According to SevenNet-l3i5 (machine-learned potential), ordered Sn<sub>0.5</sub>Ge<sub>0.25</sub>Si<sub>0.25</sub>O<sub>2</sub> [Pmmm, #47] (remark: without LO-TO splitting) has a highest zone-center phonon frequency of 802 cm⁻¹.
According to DFT-PBEsol, NiAs2 [C2/c] (+3% uniaxial strain along [001], other dimensions held) (remark: without LO-TO splitting) has a highest zone-center phonon frequency of 298 cm⁻¹.
At the PET-OMat-S (machine-learned potential) level, ScHfIr4 [F-43m] (remark: without LO-TO splitting) shows a highest zone-center phonon frequency of 255 cm⁻¹.
According to DFT-PBE, a 2D form of BiSbS<sub>3</sub> (remark: without LO-TO splitting) has a highest zone-center phonon frequency of 267 cm⁻¹.